Computed values

Formula  System  Theory  Remark  Base-10 logarithm of the first-order rate constant in s⁻¹ for reaction of the adsorbed reactant at 25 °C
Si(100)-(2×1):Cl with one Cl per dimer atom  etch step (*Si)2(*SiCl)SiCl + H2O(g) + H2O(g) → (*Si)2(*SiCl)Si(OH) + HCl(g) + H2O(g) (H2O replacing Cl, with a second H2O as the proton's relay), in-plane cell area of 1.18 nm²  transition-state theory on HSE06-D3(BJ)//r2SCAN+rVV10 with a CCSD(T) cluster correction  r2SCAN+rVV10 missed its lab check on barriers; the products lie above the transition state  9.3